DFT results

Sr₂Hf₂Ta₂O₁₁ in No. 15 / HSE06 / computed band gap 5.06 eV
KLiSiN₂ in No. 66 / HSE06 / computed band gap 4.27 eV